DFT results

According to r²SCAN, a neutral N vacancy defect (site 6 of 8) in YSc3Al4N8 (space group Cm, #8) (supercell of 48 atoms) has a mean radial displacement of the defect's first coordination shell (positive outward) of 0.063 Å and a largest host-atom relaxation distance of 0.133 Å.

According to GGA-PBEsol, a substitutional Sb impurity at the Te site (site 1 of 2) in Cu2ZnSiSTe3 (space group Cm, #8) (1 out of 12) has a substitutional energy of 0.81 eV.

At the GGA-PBEsol level, a substitutional Ge impurity at the As site in Ag2AlAsS4 (space group P1, #1) (1 out of 4) (remark: doubtful: the moment doesn't fit the electron count, so bands are partly filled on this k-mesh) shows a net spin magnetisation per cell of 0.889 μ_B and a largest single-site spin moment (m_max) of 0.141 μ_B.

According to r²SCAN, a substitutional C impurity at the B site in Fe2Rh6B (space group Fm-3m, #225) (1 out of 4) has a substitutional energy of 0.94 eV.

At the r²SCAN level, Mg2Y2Cu (space group Ibam, #72) shows a volume per atom of 24.2 Å³/atom.

At the r²SCAN level, a neutral Ga vacancy defect (site 5 of 8) in Ga8P5Sb3 (space group Pm, #6) (supercell of 32 atoms) shows a mean radial displacement of the defect's first coordination shell (positive outward) of -0.158 Å and a largest host-atom relaxation distance of 0.397 Å.

At the LDA level, B substituting for Ga (next to 4 Sb) in InGa3P2Sb2 (space group P-4m2) (1 in 12) (remark: doubtful: it includes the strain energy of another functional's geometry) shows a substitutional energy of 1.40 eV.

According to GGA-PBEsol, ZrWN (space group P4/nmm) has a DOS near EF (about ±0.4 eV) of 0.855 states/eV per atom.

At the HSE06 level, the (001) surface of MoCoGe (space group Pnma) (10.4 Å film) (remark: doubtful: it includes the strain energy of another functional's geometry) shows a surface formation energy of 2.48 J/m^2.

According to HSE12s, Cu3AgZn2Si2S8 (space group P1, #1) has a theoretical band gap of 2.84 eV.

At the r²SCAN level, Hf2Zr3TiFeSe2 (space group Cm, #8) shows a crystallographic density Dx of 8.865 g/cm³, a ⟨dNN⟩ of 2.681 Å, a unit-cell edge length a of 7.464 Å, a lattice parameter b of 12.90 Å, a c-axis length of 6.943 Å and a conventional-cell β of 90.04 °.

According to HSE06+D3(BJ), Si substituting for N in H6NC2OCl (space group P21/m) (1 in 4) has a theoretical energy gap between occupied and unoccupied states of 2.505 eV, a net spin magnetisation per cell of 1 μ_B and a largest single-site spin moment (m_max) of 0.239 μ_B.

According to HSE06, the (11-20) surface of InAu2Sb (space group R-3m) (4.2 Å film) has a vacuum work function of 4.13 eV.

According to LDA, the (100) surface of CaMnRuGe2 (space group I-4m2) (8.0 Å film) (remark: doubtful: it includes the strain energy of another functional's geometry) has a surface formation energy of 1.78 J/m^2.

According to HISS, a (100)-oriented surface of LaAu2GaSi (space group P4/nmm, #129) (thickness t = 8.7 Å) (remark: doubtful: it includes the strain energy of another functional's geometry) has a surface formation energy of 1.29 J/m^2.

At the r2SCANh level, a substitutional Ir impurity at the Mg site in wurtzite magnesium telluride (space group P63mc, #186) (with 6.25% iridium) shows a theoretical maximum bandgap in the neighbourhood of the Fermi energy of 1.697 eV, a theoretical energy gap between occupied and unoccupied states of 1.697 eV, a net spin magnetisation per cell of 3 μ_B and a largest single-site spin moment (m_max) of 1.763 μ_B. Experimentally, undoped MgTe (β, wurtzite, P63mc) has a band gap of 3.49 eV (direct).